Simulation summary

Task: estimate the HSE06 ΔSCF on r²SCAN+rVV10 geometries result for a surface O atom (bonded to H, Ti and 2 Sr; donating an H bond to O; 1.5 Å below the surface's top heavy atom; one of 4 alike) of hydroxylated tetragonal SrTiO3(001), SrO-ended, with 3.3 OH that bridge two Sr and 3.3 lattice OH per nm² (remark: its lab check passed, but had no case like this; the real surface's full reconstruction is left out; the surface is metastable, as it has a lower form).
Answer: O 1s CEBE (vs. vacuum, calibrated to one measured line) 533.92 eV and ΔE_B(O 1s) relative to the substrate line 1.42 eV

Task: estimate the collision-limit rate theory on ωB97M-V//ωB97X-D3(BJ) (ωB97X-V for some structures) result for the gas-phase protolysis Ni(acac)2 + N2H4 → Ni(NH2NH)(acac) + Hacac (Hacac: acetylacetone (enol), acac: acetylacetonate) (remark: this method missed its lab check on rates; no saddle was found, and the real rate may be far lower; a ground state's spin is unsure; needs a change of spin, so may be far slower).
Answer: log10 of an upper bound on the reaction probability per collision (100 °C, triplet path, high-pressure limit) -11.0, log10 of an upper bound on the reaction probability per collision (200 °C, triplet path, high-pressure limit) -8.7, log10 of an upper bound on the reaction probability per collision (300 °C, triplet path, high-pressure limit) -7.1 and log10 of an upper bound on the reaction probability per collision (400 °C, triplet path, high-pressure limit) -6.0

Task: estimate the r²SCAN on r²SCAN+rVV10 geometries result for a surface Si atom (bonded to 3 Si, and to I of the adsorbate; 0.5 Å below the adsorbate-free surface's top heavy atom; one of 3 alike) beside reacted TiI4 (split into I3Ti (on Si) and I (on Si)) on bare Si(100) in the p(2×2) buckled-dimer reconstruction (areal coverage of 0.85 per square nanometer) (remark: other products may be lower).
Answer: Q_Bader of Si (ground state) 0.07 e, Bader charge of Si with the core hole (hole charge included) -0.93 e and highest minus lowest initial-state Si 2p3/2 core-level shift (CLS) among like atoms 0.38 eV

Task: estimate the r²SCAN+rVV10 result for a surface Al atom (bonded to 4 O, and to C of the adsorbate; 1.5 Å below the adsorbate-free surface's top heavy atom) beside reacted ZnEt2 (split into C2H5Zn (on O) and C2H5 (on Al)) on amorphous Al2O3 with 7.2 OH per nm² (coverage 0.45 per nm²) (remark: one small patch, and a learned potential made the glass; the surface is metastable, as it has a lower form; other products may be lower).
Answer: shortest Al–O bond length 1.89 Å, maximum Al–O bond length 2.00 Å and Al(surface)-C(adsorbate) bond distance 1.98 Å

Q: What does scalar-relativistic r²SCAN give for a pair of neutral Zr atoms in vacuum (most stable electronic state found)?
A: The HOMO energy at 0.3 Å is -3.96 eV, the HOMO energy at 0.4 Å is -1.29 eV, the HOMO energy at 0.45 Å is -5.42 eV, the HOMO energy at 0.5 Å is -5.93 eV, the HOMO energy at 0.6 Å is -5.89 eV and the HOMO energy at 0.7 Å is -5.80 eV.

Q: What does ωB97X-D3(BJ) give for the vapor-phase conversion of Ni(CO)₃ into NiH(CH₃O)(CO)₃ via CH₃OH oxidative addition (remark: the path may end in a higher isomer of the product)?
A: The S(products) − S(reactants) at 298 K and 1 bar is -148.4 J/(mol K) and the ZPE contribution to the enthalpy of reaction is -5.7 kJ/mol.

Task: estimate the r²SCAN with semicore states result for a Zn atom (bonded to 4 O at 1.90 to 2.06 Å) (the lower in coupling of 2 such) in amorphous indium gallium zinc oxide with an atomic ratio of In:Ga:Zn = 1:1:4 (sample 2, generated by quenching, no defect introduced) (remark: such values missed their lab check; a learned potential made the glass).
Answer: ⁶⁷Zn NQCC (C_Q) -25.4 MHz

Q: What does transition-state theory on r²SCAN+rVV10 give for the reaction Ru(EtCp)2 → C14H17Ru* + H* (by C-H scission; Ru(EtCp)2 = bis(ethylcyclopentadienyl)ruthenium) at a full inhibitor layer of hexafluoroacetylacetone (enol) (bound by Hhfac → C5HO2F6* + ½ H2; 2.7 per nm²), less one molecule per cell, on bare Cu(111) (1.48 nm² cell, gas at 10 Pa) (remark: not checked against measurements; an unconfirmed saddle; assumes that the H is carried off; the inhibitors move aside, over an unknown barrier; with estimated vibrations)?
A: The lg(r_net / s⁻¹) per site, competing pathways excluded, T = 150 °C is -3.9, the lg(r_net / s⁻¹) per site, competing pathways excluded, T = 250 °C is -1.9 and the lg(r_net / s⁻¹) per site, competing pathways excluded, T = 350 °C is -1.6.

Task: estimate the r²SCAN with semicore states result for an O atom (bonded to 1 In and 2 Ga at 1.82 to 2.10 Å) (the lower in coupling of 2 such) in reduced-density amorphous InGaZnO₄ (ρ = 4.75 g cm⁻³) (sample 4, generated by quenching, no defect introduced) (remark: such values missed their lab check; a learned potential made the glass).
Answer: ¹⁷O NMR quadrupolar coupling parameter C_Q 3.93 MHz

Task: estimate the transition-state theory on r²SCAN+rVV10 result for the reaction N-H* + SiH2(NEt2)2 → N-SiH2(NEt2)* + HNEt2 (first ligand exchange) on β-Si3N4(0001) with 6.0 NH2 and 6.0 NH per nm² (1.50 nm² cell) (remark: this method missed its lab check on barriers).
Answer: base-10 logarithm of the rate constant (s⁻¹) at 100 °C, with the adsorbed state as the initial state -2.9, base-10 logarithm of the rate constant (s⁻¹) at 200 °C, with the adsorbed state as the initial state 0.2, base-10 logarithm of the rate constant (s⁻¹) at 300 °C, with the adsorbed state as the initial state 2.2 and base-10 logarithm of the rate constant (s⁻¹) at 400 °C, with the adsorbed state as the initial state 3.6

Q: What does r2SCAN give for interstitial N at the coincidence interface of NiAl(110) with bcc Ta(110) (most stable site, one solute atom per 0.70 nm², matched at 2:3 surface cells, rotated by 0°, Ta strained by 0.1% and 0.1%) (remark: an idealized interface, with no sites tried inside the Ta)?
A: The closest N-Ta separation at the solute atom is 2.05 Å, the Bader charge of the nitrogen solute is -1.73 e and the V_Vor(N solute) is 10.6 Å3.

Q: What does r²SCAN+rVV10 give for wurtzite AlN with B on 8.33% of the cation sites, with the dopants filling adjacent basal planes in turn (stress-free, Al44B4N48 cell, single domain) (remark: not checked against measurements)?
A: The elastic constant C11 is 405 GPa, the elastic constant C12 is 138 GPa, the elastic constant C13 is 112 GPa, the elastic constant C33 is 397 GPa and the elastic constant C44 is 125 GPa.

Q: What does r²SCAN+rVV10//rev-vdW-DF2 give for the reaction IrH(CO)₃* + H* → Ir(CO)₃* + H₂* on the Al/Ir-terminated IrAl(110) surface (remark: the same calculation in rev-vdW-DF2 missed its lab check; only an estimate, as no saddle converged)?
A: The E_act vs. separately adsorbed reactants is 1.37 eV.

Task: estimate the r²SCAN+rVV10 result for the etch step *Hf + *OH + HF(g) → *Hf-F + H2O(g) (HF turning OH into H2O; once the site has reacted with 1 HF) on bare m-HfO₂(001) surface (cell area 1.06 nm²) (remark: the surface is metastable, as it has a lower form).
Answer: equilibrium length of the newly formed Hf-F bond in the optimized product structure 2.03 Å

Task: estimate the PBEsol on r²SCAN geometries result for an interstitial copper atom in Ta₄N₃ [I4/mmm] (atomically ordered alloy) (remark: not checked against measurements).
Answer: Cu defect formation energy (reference: elemental bulk Cu) 3.19 eV

Task: estimate the ωB97X-D3(BJ) result for the transition state of the gas-phase reaction CH3C(O)OH + SiF(OSiH3)3 → HF + Si(OSiH3)3(OC(O)(CH3)) (singlet path; second reactant: a molecular model of a fluoride; surface modeled: silica).
Answer: length of the developing silicon–oxygen bond 1.75 Å and Mayer bond order (MBO) of the Si–O bond being formed 0.82

Q: What does PBEsol on r²SCAN geometries give for silver diffusion by exchange with a vacancy in Ti₂CN [I4₁/amd] (ordered compound, not a random alloy, X_Ti–V_Ti pair (X = migrating atom)) (remark: the same calculation in r2SCAN missed its lab check)?
A: The activation energy of diffusion at a fixed vacancy concentration is 3.58 eV.

Q: What does PBEsol give for a (100) superlattice of rutile TiO2 and SnO2 (3 and 1 cation planes in turn, stress-free, space group P2, the ideal rutile cell's axes) (remark: the same calculation in PBEsol on the r2SCAN+rVV10 structure missed its lab check)?
A: The a-axis high-frequency permittivity ε_∞ is 6.11, the ion-clamped dielectric constant along b is 6.27 and the optical permittivity ε_∞ along c is 7.24.

Task: estimate the r²SCAN+rVV10 result for the short-circuited Ru(0001)/Pca2_1-Hf₀.₅Zr₀.₅O₂(111)/Ru(0001) heterostructure (6 cation planes thick, ordered alloy, hcp Ru strained to fit the film, abrupt single-domain model, polarization counted from cubic fluorite, with 1/2 F added for each outermost cation at its top interface, polarized toward the top interface, at the interface that the polarization points toward) (remark: not checked against measurements; the film reconstructed here).
Answer: surface density of contacts between the film's Zr and the electrode's Ru 17.7 per nm², smallest interatomic separation between film-side Zr and electrode-side Ru 3.03 Å, mean contact distance d(Zr_film–Ru_electrode) 3.54 Å, surface density of contacts between the film's Hf and the electrode's Ru 13.3 per nm², smallest interatomic separation between film-side Hf and electrode-side Ru 3.12 Å and mean contact distance d(Hf_film–Ru_electrode) 3.48 Å

Task: estimate the r²SCAN-D4/SMD//B3LYP-D4 with no outer waters result for the aqueous half-reaction [Pt(OH)6]²⁻ + 2 H⁺ + 2 e⁻ ⇌ [Pt(OH)4]²⁻ + 2 H2O (remark: the same calculation in ωB97M-V/SMD missed its lab check; the method's mean absolute error on like measurements is 0.26 V).
Answer: standard electrode potential vs SHE 0.55 V

Q: What does r²SCAN with half a core hole give for the O atom (of those within 4 Å) whose 1s level changes most at an O vacancy (charge 0) in amorphous indium gallium zinc oxide with an atomic ratio of In:Ga:Zn = 3:1:2 (remark: such values missed their lab check; a learned potential made the glass; some sites may ionize in a larger cell; some sites include a lasting rearrangement of the glass)?
A: The 14-site average of the O K-edge NEXAFS centroid shift with respect to the same atom in the defect-free cell is -0.17 eV, the shift in the center of gravity of the O K-edge absorption spectrum relative to the same atom in the defect-free structure, lowest value among 14 sites is -0.55 eV, the O K-edge absorption centroid shift relative to the same atom without the defect, maximum over 14 sites is 0.16 eV and the variability (1 SD) of the shift in the intensity-weighted mean energy of the O K-edge absorption across 14 sites is 0.23 eV.

Q: What does ωB97M-V//ωB97X-D3(BJ) give for the gas-phase reaction SiCl3(CH2CH2CH3) + cyclo[CH2SiH2CH2SiH2] → SiCl2(CH2CH2CH3)(CH2SiH2CH2SiH2Cl) (second reactant: a molecular model of a carbosilane ring of two Si; surface modeled: a low-k organosilicate) (remark: not checked against measurements)?
A: The enthalpic barrier at 298 K from infinitely separated reactants along the singlet reaction path is 170.2 kJ/mol.

Task: estimate the r2SCAN result for wurtzite ZnO with Be on 8.33% of the cation sites ((0001) film at 0% biaxial strain, one quasi-random Zn44Be4O48 cell) (remark: not checked against measurements).
Answer: electromechanical coupling coefficient k_t² 7.0 %

Task: estimate the LC-ωPBE-D3(BJ)/SMD//B3LYP-D4 result for YCl₂(H₂O)–OY(OH)₂(H₂O) + H₃O⁺(aq) (Y–O acid hydrolysis, Y₂O₃ cluster model) (hydrolysis reaction, 3 additional explicit waters, etchant concentration 1 mol/L) (remark: this method missed its lab check; includes the metal's uptake of water; the metal may hold too few waters; forms with a further bridge, which can be much lower, were left out).
Answer: G_rel of the reactant complex (RC) at 25 °C, with the infinitely separated reactants set to zero -154.5 kJ/mol, transition-state Gibbs energy with respect to the separated reactants (Y–O scission, 25 °C) -99.0 kJ/mol and relative free energy of the product complex (PC) at 25 °C, with the sum of the isolated reactants set to zero -102.8 kJ/mol